Calculated properties

According to r2SCAN, the neutral oxygen vacancy (V_O) in Ac3Al2RhO9 in P-3m1, trigonal (under O-rich conditions, 6i site with fractional coordinates 0.17, 0.83, 0.18) has a formation energy before relaxation of 5.17 eV and a change in net magnetic moment of 0.0 μB.
At the r²SCAN+rVV10 level, a (20-1) slab of AgGeSeS2 in C2/m, monoclinic (Se termination above Ag) shows a mean in-plane tensile surface stress of 0.1 N/m.
According to r2SCAN, a (110) slab of Fe3Ga4 in C2/m, monoclinic (half a plane of Fe termination above half a plane of Fe and Ga) has a change in distance of the outermost Fe atoms from the slab midplane on relaxation of -1.72 Å.
According to r²SCAN with HSE06 band edges, interstitial Be in CdBeS2 in I-42d (in the growth that favours it most) (remark: further charges may be stable) has a formation energy in the +2 charge state with the Fermi level at the valence band maximum of -1.30 eV, a formation energy in the +1 charge state with the Fermi level at the valence band maximum of 1.42 eV and a formation energy in the 0 charge state with the Fermi level at the valence band maximum of 4.09 eV.